Calculated properties

With r2SCAN+SOC, we obtain for BaPt2Zn2 (space group I4/mmm) (at 3 GPa) a volume of 20.2 Å³ per atom.
With PBEsol, we obtain for rubidium bismuth oxide (RbBiO2) (space group C2/c) a volume of 21.0 Å³ per atom.
Calculations on Ba2PdGe (space group R3m) with r2SCAN+rVV10 yield a volume of 38.5 Å³ per atom.
Calculations on KGaS2 (potassium thiogallate) (space group I4/mcm) with HISS yield a volume of 23.2 Å³ per atom.
Calculations on PtO2 (platinum dioxide) (space group P63mc) (-2% biaxial strain in the (0001) plane) with rev-vdW-DF2 yield a volume of 11.8 Å³ per atom.
Calculations on VSn3O8 (space group Immm) with r2SCAN yield a volume of 11.5 Å³ per atom.
Calculations on Na2ClBr (space group R-3m) with r2SCAN yield a volume of 24.0 Å³ per atom.
With PET-OMAD-S (machine-learned potential), we obtain for LaIrAl6 (space group P4/mmm) a volume of 19.1 Å³ per atom.